Calculated properties

Task: estimate the r²SCAN-D4/SMD//B3LYP-D4 result for the aqueous cleavage of the Ge-O bond of Ge(GeH3)3-OH (a cluster model of germanium) by F⁻ (3 added explicit waters, c(etchant) = 1 mol/L, along the associative path) (remark: this method missed its lab check; no saddle was found, so a constrained structure stands in for it).
Answer: G(TS1) − G(separated reactants) for Ge–F formation at 25 °C 65.6 kJ mol⁻¹

Task: estimate the LC-ωPBE-D3(BJ)/SMD//B3LYP-D4 result for the aqueous cleavage of the Ge-O bond of GeH(GeH3)2-OH (a cluster model of germanium) by F⁻ (3 added explicit waters, c(etchant) = 1 mol/L, along the associative path) (remark: this method missed its lab check; no saddle was found, so a constrained structure stands in for it).
Answer: G(TS1) − G(separated reactants) for Ge–F formation at 25 °C 66.1 kJ mol⁻¹ and ΔG(TS3, Ge–O cleavage) vs. separated reactants at 25 °C 89.5 kJ mol⁻¹

Q: What does ωB97M-V/SMD//B3LYP-D4 give for aqueous-phase scission of the silicon–oxygen bond in SiF3-OSi(OSiH3)3 (a molecular model for SiO2) by H3PO4 (3 added explicit waters, c(etchant) = 1 mol/L, along the associative path) (remark: this method missed its lab check; in ωB97M-V/SMD it lies below a neighboring minimum, so is no barrier from that side)?
A: The G(TS1) − G(separated reactants) for Si–O formation at 25 °C is 18.0 kJ mol⁻¹ and the Gibbs free energy of the second transition state (H transfer) relative to the separated reactants at 25 °C is 34.2 kJ mol⁻¹.

Task: estimate the ωB97M-V/SMD//B3LYP-D4 result for aqueous-phase scission of the silicon–oxygen bond in Si(OH)2F-OSi(OH)3 (a molecular model for SiO2) by HCl (3 more waters included explicitly, 1 mol dm⁻³ etchant with its components already associated, proceeds associatively) (remark: this method missed its lab check; in ωB97M-V/SMD it lies below a neighboring minimum, so is no barrier from that side).
Answer: Gibbs energy of activation for TS1 measured from the separated reactants (Si-Cl formation and H transfer, 25 °C) 71.6 kJ mol⁻¹

Task: estimate the ωB97M-V/SMD//B3LYP-D4 result for the aqueous cleavage of the Si-O bond of Si(OSiH3)(OH)2-OSiH3 (a cluster model of SiO2) by water (helped by NH4⁺) (3 added explicit waters, c(etchant) = 1 mol/L, along the associative path) (remark: this method missed its lab check; in ωB97M-V/SMD it lies below a neighboring minimum, so is no barrier from that side).
Answer: G(TS1) − G(separated reactants) for Si–O formation at 25 °C 64.6 kJ mol⁻¹ and ΔG(TS3, H transfer) vs. separated reactants at 25 °C 81.8 kJ mol⁻¹

Q: What does ωB97M-V/SMD//B3LYP-D4 give for the splitting of GeF3-OSiH3 (model cluster for the oxide of SiGe) at its Ge–O bond with HF2⁻ as the etchant in aqueous medium (3 added explicit waters, c(etchant) = 1 mol/L, along the associative path) (remark: this method missed its lab check; no saddle was found, so a constrained structure stands in for it; in ωB97M-V/SMD it lies below a neighboring minimum, so is no barrier from that side)?
A: The G(TS1) − G(separated reactants) for Ge–F formation at 25 °C is 27.5 kJ mol⁻¹.

Q: What does r²SCAN-D4/SMD//B3LYP-D4 give for the breaking of the Si–O bond by an aqueous F⁻ ion in a Si(OSiH3)2(NH2)-OSiH3 cluster representing silicon oxynitride (3 added explicit waters, c(etchant) = 1 mol/L, along the associative path) (remark: this method missed its lab check; in ωB97M-V/SMD it lies below a neighboring minimum, so is no barrier from that side)?
A: The G(TS1) − G(separated reactants) for Si–F formation at 25 °C is 31.2 kJ mol⁻¹.

Task: estimate the PBE0-D3(BJ)/SMD//B3LYP-D4 result for Si-Ge bond oxidation in an aqueous medium with H2O2 as the oxidizing agent (SiGe represented by a SiH2(GeH3)-GeH3 cluster) (stepwise oxidation mechanism, 3 additional explicit waters, etchant concentration 1 mol/L) (remark: this method missed its lab check; in ωB97M-V/SMD it lies below a neighboring minimum, so is no barrier from that side).
Answer: free energy of activation from the separated reactants to the first transition state at 25 °C (Si–O bond formation with 2 hydrogen transfers) 93.1 kJ mol⁻¹

Q: What does LC-ωPBE-D3(BJ)/SMD//B3LYP-D4 give for the aqueous cleavage of the Si-O bond of Si(OSiH3)F2-OSiH3 (a cluster model of SiO2) by H3PO4 (3 further explicit waters, etchant at 1 mol/L, associative path) (remark: this method missed its lab check; in ωB97M-V/SMD it lies below a neighboring minimum, so is no barrier from that side)?
A: The G(TS1) − G(separated reactants) for Si–O formation at 25 °C is 23.9 kJ mol⁻¹ and the TS2 free energy vs. free reactants (2 H transfers, 25 °C) is 50.1 kJ mol⁻¹.

Q: What does PBE0-D3(BJ)/SMD//B3LYP-D4 give for the aqueous cleavage of the Ge-Ge bond of GeH2(GeH3)-GeH3 (a cluster model of germanium) by water (helped by F⁻) (direct mechanism with no adduct intermediate, 3 additional explicit waters, etchant concentration 1 mol/L) (remark: this method missed its lab check; no saddle was found, so a constrained structure stands in for it)?
A: The Gibbs energy change ΔG at 25 °C on going from the separate reactants to the first transition state (in which Ge–O forms, Ge–Ge breaks and H is transferred) is 148.5 kJ mol⁻¹.

Task: estimate the ωB97M-V/C-PCM//B3LYP-D4 result for the aqueous oxidation of the Si-H bond of SiH-H on an edge of a ten-atom cage cut from silicon and capped with H, as on a (100) face (a cluster model of silicon) by peracetic acid (3 further explicit waters, etchant at 1 mol/L, multistep oxidation) (remark: this method missed its lab check; in ωB97M-V/SMD it lies below a neighboring minimum, so is no barrier from that side).
Answer: free energy of activation from the separated reactants to the first transition state at 25 °C (Si–O bond formation with 2 hydrogen transfers) 100.8 kJ mol⁻¹

Task: estimate the LC-ωPBE-D3(BJ)/SMD//B3LYP-D4 result for the aqueous cleavage of the Si-N bond of Si(NH2)2F-NHSiH3 (a cluster model of silicon nitride) by NH3 (3 further explicit waters, etchant at 1 mol/L, associative path) (remark: this method missed its lab check; the vibrations don't confirm a saddle).
Answer: Gibbs energy of activation for TS1 measured from the separated reactants (Si-O formation and H transfer, 25 °C) 48.9 kJ mol⁻¹

Q: What does ωB97M-V/SMD//B3LYP-D4 give for aqueous Si-H hydrolysis of the SiGe model cluster Si(GeH3)3-H by H2O (pure water, 3 explicit water molecules added, via the associative pathway) (remark: this method missed its lab check; in ωB97M-V/SMD it lies below a neighboring minimum, so is no barrier from that side)?
A: The free energy of activation from the separated reactants to the first transition state at 25 °C (Si–O bond formation with 2 hydrogen transfers) is 116.6 kJ mol⁻¹.

Task: estimate the PBE0-D3(BJ)/SMD//B3LYP-D4 result for the Si-C bond-breaking step in wet etching of low-k OSG (modeled by the SiF3-CH3 cluster) by aqueous F⁻ (1 further explicit water, etchant at 1 mol/L, associative path) (remark: this method missed its lab check; no saddle was found, so a constrained structure stands in for it; in ωB97M-V/SMD it lies below a neighboring minimum, so is no barrier from that side; with so few waters the separated reactants lie too high, so the etchant seems too reactive).
Answer: G(TS1) − G(separated reactants) for Si–F formation at 25 °C 28.4 kJ mol⁻¹

Q: What does LC-ωPBE-D3(BJ)/SMD//B3LYP-D4 give for the aqueous-phase Ge–Ge cleavage reaction of Ge(OH)3-GeH3 (a cluster model for Ge) with HF (3 added explicit waters, c(etchant) = 1 mol/L, along the associative path) (remark: this method missed its lab check; in ωB97M-V/SMD it lies below a neighboring minimum, so is no barrier from that side)?
A: The Gibbs energy of activation for TS1 measured from the separated reactants (Ge-F formation and H transfer, 25 °C) is 48.2 kJ mol⁻¹, the Gibbs free energy of TS2 (Ge–Ge bond cleavage) relative to the separated reactants at 25 °C is 171.1 kJ mol⁻¹ and the ΔG(TS3, H transfer) vs. separated reactants at 25 °C is 153.1 kJ mol⁻¹.

Q: What does PBE0-D3(BJ)/SMD//B3LYP-D4 give for the cleavage of the Si–Si bond in the Si cluster model SiH2(OH)-SiH3 by HF in water (3 added explicit waters, c(etchant) = 1 mol/L, along the associative path) (remark: this method missed its lab check; in ωB97M-V/SMD it lies below a neighboring minimum, so is no barrier from that side)?
A: The free energy of activation from the separated reactants to the first transition state at 25 °C (Si–F bond formation with 2 hydrogen transfers) is 53.9 kJ mol⁻¹ and the ΔG‡ of TS3 (step with 3 H transfers) with respect to the separated reactants at 25 °C is 69.6 kJ mol⁻¹.

Q: What does LC-ωPBE-D3(BJ)/SMD//B3LYP-D4 give for the aqueous cleavage of the Si-N bond of SiF2-NH in the ring SiF2NH(SiH2NH)2 (a cluster model of silicon nitride) by HF with H3O⁺ (3 more waters included explicitly, 1 mol dm⁻³ etchant with its components already associated, proceeds associatively) (remark: this method missed its lab check; in ωB97M-V/SMD it lies below a neighboring minimum, so is no barrier from that side)?
A: The Gibbs energy of activation for TS1 measured from the separated reactants (Si-F formation and H transfer, 25 °C) is 27.0 kJ mol⁻¹.